Relaxed structures from a DFT study of these cases:
- tetrakis(tert-butoxo)hafnium adsorbed on amorphous Si3N4 with 4.3 F and 4.3 NH per nm²
- the reaction Hf(OtBu)4 → Hf(OtBu)3* + OtBu* (opening one of the surface's Si-N bonds; Hf(OtBu)4 = tetrakis(tert-butoxo)hafnium) on amorphous Si3N4 with 4.3 F and 4.3 NH per nm²
- the reaction N-H* + Hf(OtBu)4 → N-Hf(OtBu)3* + tBuOH (Hf(OtBu)4 = tetrakis(tert-butoxo)hafnium) on amorphous Si3N4 with 4.3 F and 4.3 NH per nm²
- the reaction F* + Hf(OtBu)4 → OtBu* + HfF(OtBu)3 (Hf(OtBu)4 = tetrakis(tert-butoxo)hafnium) on amorphous Si3N4 with 4.3 F and 4.3 NH per nm²

They can include metastable forms and reference structures, such as a clean host or a free molecule. Learned potentials proposed many of the starting structures, and made any amorphous part.

A slab (C12F5H44HfN41O3Si31), relaxed in r2SCAN+rVV10 with the first 39 atoms held:
137
Lattice="10.7284 0 0 0.5929 10.8538 0 0 0 32.5" pbc="T T F"
H 2.188 4.547 6
H 5.754 2.33 6.18
H 10.494 4.26 6.169
H 3.997 7.335 6.398
H 6.981 8.052 6.418
H 3.483 2.948 6.589
H 6.258 10.457 6.727
H 5.228 4.858 6.786
Si 1.007 4.578 6.898
H 1.956 8.568 7.009
H 10.335 1.802 7.178
N 3.734 6.919 7.282
Si 5.192 1.868 7.478
N 3.711 2.662 7.536
N 8.811 6.255 7.483
H 2.967 10.382 7.474
N 5.474 0.144 7.553
H 8.732 0.884 7.606
H 11.187 8.916 7.608
N 0.959 6.191 7.706
Si 7.428 7.49 7.714
N 8.138 0.096 7.828
Si 4.791 5.75 7.882
Si 2.231 7.385 7.867
N 10.335 8.554 8.019
N 1.193 3.546 8.276
Si 10.277 6.88 8.401
N 3.258 10.443 8.433
Si 10.619 2.415 8.501
N 6.178 6.616 8.522
Si 6.696 0.455 8.708
N 6.376 2.136 8.84
Si 2.89 3.427 8.774
Si 9.291 9.658 8.783
Si 8.696 4.95 8.914
N 7.897 8.588 8.904
N 9.094 3.269 8.985
N 3.942 4.813 9.137
N 2.371 7.853 9.543
Si 2.271 0.801 9.615
N 0.547 1.142 9.558
Si 3.482 9.264 9.641
Si 7.494 3.033 9.817
N 9.789 5.96 9.791
N 7.269 4.739 9.883
N 3.089 2.272 10.004
N 4.982 8.643 10.035
Si 6.643 8.916 10.042
Si 6.422 6.199 10.213
N 7.107 10.532 10.349
N 9.645 10.521 10.308
Si 3.927 5.094 10.828
N 3.428 10.571 10.81
Si 10.532 0.25 10.884
Si 1.956 7.07 11.106
N 7.066 7.577 11.072
N 5.009 6.293 11.236
N 2.299 5.336 11.286
N 7.781 2.45 11.423
Si 10.01 5.757 11.458
Si 8.433 10.335 11.516
Si 3.659 2.456 11.635
N 4.651 3.8 11.642
Si 4.682 7.943 11.639
N 0.969 9.673 11.598
N 11.096 7.055 11.732
N 10.487 4.109 11.825
N 3.023 7.997 12.14
N 4.74 1.266 12.234
N 10.48 1.354 12.249
Si 9.419 2.741 12.23
Si 1.419 4.24 12.335
Si 4.363 10.704 12.273
Si 10.647 8.57 12.44
N 8.966 8.873 12.374
Si 6.46 1.749 12.492
N 8.699 6.022 12.539
Si 7.934 7.523 12.508
N 2.206 2.709 12.569
H 4.993 4.096 12.551
N 5.264 9.271 12.624
N 7.379 0.387 12.892
Si 2.108 9.346 12.87
Si 1.265 1.395 13.2
N 2.911 10.833 13.321
H 8.816 5.563 13.436
H 5.515 9.124 13.593
F 6.31 2.773 13.703
F 8.99 3.009 13.741
F 1.369 4.924 13.782
F 7.061 7.619 13.844
H 7.983 10.754 13.775
N 0.869 8.709 13.888
H 3.783 5.23 14.191
H 4.75 6.707 14.344
F 0.798 1.788 14.664
C 4.468 5.777 14.84
H 5.371 5.183 15
H 8.111 4.726 15.168
Hf 0.897 7.668 15.675
H 7.502 6.265 15.826
O 10.118 6.453 15.769
H 10.327 3.832 15.93
O 2.606 6.841 15.868
C 8.017 5.336 16.069
H 2.67 4.226 16.203
C 3.767 6.085 16.159
H 10.071 0.517 16.337
H 1.813 0.003 16.356
H 4.952 7.846 16.559
C 9.383 5.629 16.676
C 3.348 4.79 16.847
H 7.403 4.77 16.774
C 10.157 4.333 16.884
H 4.221 4.17 17.063
C 4.654 6.927 17.069
O 0.712 8.958 17.069
H 0.397 4.536 17.346
C 10.026 0.313 17.408
H 5.555 6.382 17.354
C 2.35 10.658 17.428
H 9.599 3.656 17.535
H 3.102 9.91 17.69
H 9.629 10.78 17.656
H 2.838 5.01 17.788
H 8.691 7.326 17.824
C 0.959 10.151 17.797
H 10.177 1.254 17.94
H 1.989 0.731 17.958
C 9.22 6.386 17.991
H 4.106 7.198 17.974
H 10.196 6.618 18.425
H 8.657 5.791 18.715
C 0.876 9.814 19.281
H 1.625 9.062 19.539
H 10.618 9.415 19.521
H 1.051 10.701 19.892

A slab (C12F5H44HfN41O3Si31), relaxed in r2SCAN+rVV10 with the first 39 atoms held:
137
Lattice="10.7284 0 0 0.5929 10.8538 0 0 0 32.5" pbc="T T F"
H 2.188 4.547 6
H 5.754 2.33 6.18
H 10.494 4.26 6.169
H 3.997 7.335 6.398
H 6.981 8.052 6.418
H 3.483 2.948 6.589
H 6.258 10.457 6.727
H 5.228 4.858 6.786
Si 1.007 4.578 6.898
H 1.956 8.568 7.009
H 10.335 1.802 7.178
N 3.734 6.919 7.282
Si 5.192 1.868 7.478
N 3.711 2.662 7.536
N 8.811 6.255 7.483
H 2.967 10.382 7.474
N 5.474 0.144 7.553
H 8.732 0.884 7.606
H 11.187 8.916 7.608
N 0.959 6.191 7.706
Si 7.428 7.49 7.714
N 8.138 0.096 7.828
Si 4.791 5.75 7.882
Si 2.231 7.385 7.867
N 10.335 8.554 8.019
N 1.193 3.546 8.276
Si 10.277 6.88 8.401
N 3.258 10.443 8.433
Si 10.619 2.415 8.501
N 6.178 6.616 8.522
Si 6.696 0.455 8.708
N 6.376 2.136 8.84
Si 2.89 3.427 8.774
Si 9.291 9.658 8.783
Si 8.696 4.95 8.914
N 7.897 8.588 8.904
N 9.094 3.269 8.985
N 3.942 4.813 9.137
N 2.371 7.853 9.543
Si 2.271 0.801 9.616
N 0.546 1.141 9.558
Si 3.484 9.263 9.638
Si 7.494 3.034 9.815
N 9.79 5.958 9.792
N 7.268 4.739 9.881
N 3.087 2.272 10.005
N 4.982 8.639 10.03
Si 6.642 8.916 10.042
Si 6.422 6.199 10.213
N 7.104 10.532 10.349
N 9.642 10.518 10.311
Si 3.925 5.096 10.827
N 3.431 10.57 10.809
Si 10.529 0.251 10.882
Si 1.955 7.071 11.105
N 7.067 7.575 11.073
N 5.008 6.294 11.238
N 2.297 5.339 11.281
N 7.78 2.453 11.42
Si 10.011 5.757 11.459
Si 8.428 10.333 11.518
Si 3.656 2.458 11.637
Si 4.684 7.944 11.637
N 0.969 9.673 11.59
N 4.644 3.805 11.65
N 11.095 7.058 11.73
N 10.49 4.111 11.838
N 3.023 7.998 12.142
N 4.74 1.269 12.232
N 10.477 1.353 12.249
Si 9.417 2.742 12.228
Si 1.426 4.246 12.343
Si 4.367 10.705 12.271
Si 10.642 8.573 12.431
N 8.96 8.872 12.381
Si 6.459 1.753 12.491
N 8.699 6.018 12.54
Si 7.93 7.517 12.513
N 2.204 2.709 12.571
H 4.979 4.101 12.561
N 5.269 9.273 12.615
N 7.369 0.385 12.888
Si 2.108 9.35 12.864
Si 1.266 1.393 13.199
N 2.913 10.833 13.317
H 8.841 5.581 13.445
H 5.564 9.13 13.572
F 6.308 2.774 13.704
F 8.972 3 13.736
F 1.399 4.943 13.781
F 7.048 7.593 13.846
H 8.034 10.796 13.791
N 0.86 8.725 13.882
H 3.93 6.428 14.232
F 0.796 1.772 14.666
H 7.969 4.842 15.225
H 5.25 5.733 15.204
C 4.181 5.958 15.187
H 9.516 0.372 15.349
H 3.617 5.026 15.262
H 4.305 8.719 15.306
H 10.298 3.907 15.459
O 10.036 6.535 15.703
Hf 0.706 7.88 15.746
H 8.711 10.227 15.822
C 8.832 0.131 16.164
C 8.043 5.303 16.212
H 7.489 6.244 16.204
O 2.421 7.188 16.236
C 4.569 8.211 16.238
C 3.804 6.893 16.335
H 5.649 8.043 16.252
H 8.279 1.037 16.426
C 10.324 4.285 16.478
C 9.495 5.555 16.599
H 0.638 4.483 16.743
H 7.569 4.622 16.922
O 10.893 9.269 16.949
H 0.576 0.874 17.071
H 9.938 3.509 17.141
H 4.3 8.868 17.066
C 10.193 10.432 17.364
H 3.492 5.292 17.749
C 4.057 6.223 17.681
H 5.118 5.996 17.803
C 10.625 0.584 17.874
C 9.57 6.108 18.02
H 8.994 7.03 18.107
H 8.491 9.321 18.1
H 10.132 1.482 18.251
H 10.608 6.322 18.294
H 3.744 6.882 18.493
C 9.226 10.036 18.475
H 0.476 0.141 18.686
H 9.181 5.383 18.738
H 8.099 0.057 18.852
H 9.768 9.575 19.302

A slab (C16F5H54HfN41O4Si31), relaxed in r2SCAN+rVV10 with the first 39 atoms held:
152
Lattice="10.7284 0 0 0.5929 10.8538 0 0 0 32.5" pbc="T T F"
H 2.188 4.547 6
H 5.754 2.33 6.18
H 10.494 4.26 6.169
H 3.997 7.335 6.398
H 6.981 8.052 6.418
H 3.483 2.948 6.589
H 6.258 10.457 6.727
H 5.228 4.858 6.786
Si 1.007 4.578 6.898
H 1.956 8.568 7.009
H 10.335 1.802 7.178
N 3.734 6.919 7.282
Si 5.192 1.868 7.478
N 3.711 2.662 7.536
N 8.811 6.255 7.483
H 2.967 10.382 7.474
N 5.474 0.144 7.553
H 8.732 0.884 7.606
H 11.187 8.916 7.608
N 0.959 6.191 7.706
Si 7.428 7.49 7.714
N 8.138 0.096 7.828
Si 4.791 5.75 7.882
Si 2.231 7.385 7.867
N 10.335 8.554 8.019
N 1.193 3.546 8.275
Si 10.277 6.88 8.401
N 3.258 10.443 8.433
Si 10.619 2.415 8.501
N 6.178 6.616 8.522
Si 6.696 0.455 8.708
N 6.376 2.136 8.839
Si 2.89 3.427 8.774
Si 9.291 9.658 8.783
Si 8.696 4.95 8.914
N 7.897 8.588 8.904
N 9.094 3.269 8.985
N 3.942 4.813 9.137
N 2.371 7.853 9.543
Si 2.228 0.804 9.61
N 0.519 1.116 9.607
Si 3.458 9.271 9.644
Si 7.503 3.033 9.797
N 9.796 5.981 9.8
N 7.264 4.737 9.87
N 3.072 2.268 9.996
N 4.978 8.695 10
Si 6.638 8.933 10.017
Si 6.394 6.183 10.198
N 7.152 10.54 10.323
N 9.752 10.394 10.369
Si 3.887 5.117 10.82
N 3.327 10.565 10.825
Si 10.587 0.157 11.061
Si 1.926 7.123 11.135
N 6.969 7.584 11.065
N 4.979 6.301 11.206
N 2.27 5.381 11.302
N 7.822 2.436 11.38
Si 10.009 5.775 11.469
Si 8.441 10.322 11.509
Si 3.662 2.478 11.611
N 4.632 3.832 11.621
Si 4.729 7.961 11.596
N 10.487 4.122 11.805
N 11.083 7.085 11.84
N 4.774 1.285 12.144
N 3.053 8.054 12.059
Si 9.443 2.748 12.207
N 0.865 9.664 12.246
Si 4.375 10.744 12.24
N 10.527 1.39 12.284
Si 1.409 4.252 12.33
N 8.822 8.847 12.32
Si 6.493 1.756 12.424
H 4.983 4.113 12.529
N 8.634 5.991 12.476
Si 7.852 7.485 12.484
N 2.23 2.747 12.571
N 5.256 9.305 12.598
Si 10.446 8.465 12.722
N 7.401 0.41 12.87
Si 2.341 9.297 13.1
Si 1.319 1.427 13.229
N 2.413 0.066 13.328
H 8.671 5.466 13.343
H 5.713 9.24 13.499
F 6.319 2.84 13.588
F 8.982 3.043 13.706
F 1.303 4.891 13.796
F 6.994 7.508 13.843
H 7.876 10.759 13.752
H 3.196 6.104 13.866
H 4.677 7.049 14.152
N 10.255 8.177 14.393
C 3.8 6.602 14.617
O 2.291 8.601 14.569
F 0.85 1.805 14.697
H 5.264 1.113 14.754
H 11.087 7.757 14.794
H 7.792 4.984 15.296
H 4.159 5.848 15.323
C 2.994 7.63 15.401
H 7.555 1.848 15.454
O 7.614 10.067 15.531
H 9.533 5.233 15.581
H 1.35 6.226 15.606
C 5.114 0.7 15.747
H 4.78 8.793 15.717
H 4.982 10.746 15.681
C 8.587 4.942 16.045
Hf 9.045 8.776 15.962
C 1.932 6.909 16.226
C 3.945 8.404 16.301
C 6.427 0.239 16.363
C 7.402 1.407 16.438
H 4.674 1.492 16.358
H 8.679 3.906 16.374
O 8.267 7.207 16.732
H 1.268 7.628 16.706
H 8.37 1.072 16.814
H 3.439 9.235 16.792
H 1.706 10.647 16.753
H 6.127 5.708 16.959
H 2.411 6.315 17.006
H 10.714 1.1 17.099
H 7.017 2.185 17.103
H 4.361 7.74 17.062
C 8.261 5.872 17.208
O 10.169 9.531 17.312
C 0.573 0.301 17.554
H 6.081 9.638 17.657
C 6.758 10.489 17.741
C 6.866 5.585 17.754
H 10.304 5.964 17.906
H 6.799 4.565 18.138
H 1.296 0.75 18.238
H 7.688 10.151 18.202
C 9.311 5.749 18.308
C 10.993 10.168 18.287
H 5.713 0.375 18.406
H 1.828 8.658 18.362
H 6.628 6.281 18.562
H 9.321 4.741 18.727
H 8.889 0.783 18.817
C 1.086 9.109 19.017
H 9.1 6.46 19.109
C 9.514 0.034 19.301
H 11.161 8.322 19.399
H 9.463 10.176 19.82
H 1.613 9.561 19.86
H 10.135 0.538 20.044

A slab (C4F4H27N41OSi31), relaxed in r2SCAN+rVV10 with the first 39 atoms held:
108
Lattice="10.7284 0 0 0.5929 10.8538 0 0 0 32.5" pbc="T T F"
H 2.188 4.547 6
H 5.754 2.33 6.18
H 10.494 4.26 6.169
H 3.997 7.335 6.398
H 6.981 8.052 6.418
H 3.483 2.948 6.589
H 6.258 10.457 6.727
H 5.228 4.858 6.786
Si 1.007 4.578 6.898
H 1.956 8.568 7.009
H 10.335 1.802 7.178
N 3.734 6.919 7.282
Si 5.192 1.868 7.478
N 3.711 2.662 7.536
N 8.811 6.255 7.483
H 2.967 10.382 7.474
N 5.474 0.144 7.553
H 8.732 0.884 7.606
H 11.187 8.916 7.608
N 0.959 6.191 7.706
Si 7.428 7.49 7.714
N 8.138 0.096 7.828
Si 4.791 5.75 7.882
Si 2.231 7.385 7.867
N 10.335 8.554 8.019
N 1.193 3.546 8.276
Si 10.277 6.88 8.401
N 3.258 10.443 8.433
Si 10.619 2.415 8.501
N 6.178 6.616 8.522
Si 6.696 0.455 8.708
N 6.376 2.136 8.84
Si 2.89 3.427 8.774
Si 9.291 9.658 8.783
Si 8.696 4.95 8.914
N 7.897 8.588 8.904
N 9.094 3.269 8.985
N 3.942 4.813 9.137
N 2.371 7.853 9.543
Si 2.266 0.8 9.616
N 0.543 1.139 9.56
Si 3.481 9.263 9.637
Si 7.494 3.032 9.816
N 9.794 5.959 9.792
N 7.269 4.739 9.884
N 3.09 2.267 9.998
N 4.98 8.642 10.03
Si 6.64 8.917 10.037
Si 6.42 6.198 10.211
N 7.105 10.531 10.347
N 9.646 10.512 10.314
Si 3.923 5.095 10.827
N 3.422 10.565 10.809
Si 10.525 0.263 10.898
Si 1.955 7.071 11.11
N 7.057 7.579 11.07
N 5.007 6.292 11.239
N 2.295 5.339 11.283
N 7.779 2.448 11.419
Si 10.018 5.754 11.461
Si 8.428 10.33 11.516
Si 3.653 2.454 11.63
N 4.644 3.801 11.64
Si 4.686 7.944 11.635
N 0.959 9.686 11.627
N 11.095 7.059 11.744
N 10.493 4.113 11.836
N 3.025 7.996 12.148
N 4.745 1.267 12.22
Si 9.42 2.746 12.24
N 10.471 1.365 12.254
Si 1.428 4.234 12.342
Si 4.37 10.707 12.266
Si 10.637 8.571 12.442
N 8.954 8.861 12.379
Si 6.461 1.748 12.483
N 8.708 6.026 12.538
Si 7.92 7.513 12.507
N 2.205 2.702 12.557
H 4.987 4.088 12.55
N 5.273 9.272 12.614
N 7.375 0.384 12.889
Si 2.13 9.366 12.862
Si 1.254 1.406 13.246
H 8.621 5.397 13.324
N 2.935 10.839 13.321
H 5.517 9.123 13.585
F 6.298 2.767 13.698
F 8.942 3.072 13.723
F 1.412 4.93 13.785
F 7.034 7.564 13.839
H 7.988 10.761 13.776
N 0.862 8.781 13.884
H 0.973 8.07 14.592
O 0.677 1.804 14.692
H 3.338 1.713 15.321
H 2.761 3.391 15.385
C 2.725 2.422 15.883
C 1.287 1.93 15.999
H 2.42 10.698 16.108
H 0.462 3.906 16.223
H 0.192 0.205 16.681
C 1.223 0.562 16.663
C 0.429 2.946 16.738
H 10.122 2.606 16.771
H 3.159 2.527 16.879
H 1.596 0.62 17.688
H 0.791 3.079 17.76

A molecule (C12FH27HfO3), relaxed in r2SCAN+rVV10:
44
C12FH27HfO3
F -1.269 0.577 -3.141
Hf -0.542 0.267 -1.388
C 3.332 -1.11 -2.397
C 2.291 -1.392 -1.319
C 2.85 -1.086 0.067
C 1.803 -2.834 -1.398
O 1.185 -0.536 -1.548
H 3.652 -0.068 -2.345
H 4.206 -1.75 -2.269
H 2.906 -1.292 -3.384
H 3.714 -1.715 0.288
H 3.157 -0.041 0.126
H 2.088 -1.266 0.828
H 1.026 -3.008 -0.65
H 1.382 -3.036 -2.385
H 2.62 -3.535 -1.219
C -0.048 4.277 -0.402
C -0.016 2.985 0.407
C 1.391 2.701 0.922
C -1.014 3.042 1.559
O -0.398 1.924 -0.451
H 0.234 5.13 0.217
H 0.646 4.211 -1.241
H -1.05 4.447 -0.796
H 2.087 2.62 0.086
H 1.406 1.76 1.477
H 1.733 3.498 1.584
H -0.768 3.852 2.248
H -2.022 3.205 1.174
H -1.002 2.101 2.113
C -2.871 -2.89 0.165
C -2.363 -1.54 0.659
C -1.369 -1.72 1.802
C -3.522 -0.645 1.087
O -1.693 -0.908 -0.418
H -3.397 -3.422 0.959
H -3.554 -2.75 -0.674
H -2.034 -3.505 -0.171
H -1.839 -2.208 2.658
H -0.988 -0.748 2.124
H -0.527 -2.332 1.474
H -4.072 -1.091 1.918
H -4.209 -0.498 0.253
H -3.145 0.33 1.402

A slab (C4F4H27N41OSi31), relaxed in r2SCAN+rVV10 with the first 39 atoms held:
108
Lattice="10.7284 0 0 0.5929 10.8538 0 0 0 32.5" pbc="T T F"
H 2.188 4.547 6
H 5.754 2.33 6.18
H 10.494 4.26 6.169
H 3.997 7.335 6.398
H 6.981 8.052 6.418
H 3.483 2.948 6.589
H 6.258 10.457 6.727
H 5.228 4.858 6.786
Si 1.007 4.578 6.898
H 1.956 8.568 7.009
H 10.335 1.802 7.178
N 3.734 6.919 7.282
Si 5.192 1.868 7.478
N 3.711 2.662 7.536
N 8.811 6.255 7.483
H 2.967 10.382 7.474
N 5.474 0.144 7.553
H 8.732 0.884 7.606
H 11.187 8.916 7.608
N 0.959 6.191 7.706
Si 7.428 7.49 7.714
N 8.138 0.096 7.828
Si 4.791 5.75 7.882
Si 2.231 7.385 7.867
N 10.335 8.554 8.019
N 1.193 3.546 8.276
Si 10.277 6.88 8.401
N 3.258 10.443 8.433
Si 10.619 2.415 8.501
N 6.178 6.616 8.522
Si 6.696 0.455 8.708
N 6.376 2.136 8.84
Si 2.89 3.427 8.774
Si 9.291 9.658 8.783
Si 8.696 4.95 8.914
N 7.897 8.588 8.904
N 9.094 3.269 8.985
N 3.942 4.813 9.137
N 2.371 7.853 9.543
Si 2.265 0.799 9.617
N 0.542 1.14 9.561
Si 3.481 9.263 9.637
Si 7.494 3.033 9.816
N 9.794 5.959 9.792
N 7.269 4.74 9.883
N 3.09 2.267 9.998
N 4.98 8.641 10.029
Si 6.64 8.918 10.037
Si 6.42 6.198 10.211
N 7.105 10.531 10.348
N 9.646 10.511 10.314
Si 3.923 5.095 10.827
N 3.422 10.565 10.809
Si 10.524 0.263 10.898
Si 1.955 7.071 11.11
N 7.056 7.579 11.07
N 5.008 6.291 11.239
N 2.295 5.339 11.283
N 7.779 2.45 11.419
Si 10.018 5.754 11.461
Si 8.429 10.328 11.517
Si 3.653 2.454 11.63
N 4.644 3.801 11.641
Si 4.687 7.944 11.634
N 0.959 9.686 11.628
N 11.096 7.058 11.744
N 10.493 4.113 11.835
N 3.026 7.996 12.148
N 4.745 1.267 12.22
Si 9.419 2.746 12.239
N 10.471 1.365 12.254
Si 1.427 4.234 12.341
Si 4.37 10.707 12.266
Si 10.637 8.57 12.442
N 8.954 8.86 12.38
Si 6.461 1.748 12.483
N 8.708 6.026 12.538
Si 7.92 7.513 12.507
N 2.205 2.702 12.558
H 4.987 4.088 12.55
N 5.272 9.272 12.614
N 7.374 0.383 12.888
Si 2.13 9.366 12.862
Si 1.254 1.405 13.247
H 8.618 5.394 13.321
N 2.935 10.839 13.321
H 5.521 9.124 13.584
F 6.299 2.766 13.699
F 8.942 3.073 13.724
F 1.412 4.93 13.785
F 7.033 7.563 13.839
H 8.004 10.77 13.78
N 0.862 8.78 13.884
H 0.974 8.068 14.591
O 0.677 1.8 14.695
H 3.343 1.713 15.316
H 2.765 3.391 15.37
C 2.731 2.425 15.874
C 1.294 1.933 15.998
H 2.428 10.701 16.113
H 0.468 3.909 16.215
H 0.207 0.211 16.702
C 1.236 0.569 16.67
C 0.439 2.952 16.736
H 10.132 2.611 16.776
H 3.167 2.537 16.868
H 1.62 0.632 17.69
H 0.806 3.092 17.754
